Simulation summary

DFT (r2SCAN) gives an O vacancy near the interface of amorphous Hf0.5Zr0.5O2 on amorphous SiO2 (3.1 Å into the amorphous SiO2 from interface 1, at a site bonded to 2 Si) (remark: one site in one model; a metastable level in HSE06; a nearby site is lower; a lower state of another sort isn't counted; the same calculation in HSE06 missed its lab check) an ε(+1/0) − E_VBM, a-Hf0.5Zr0.5O2 of 1.45 eV.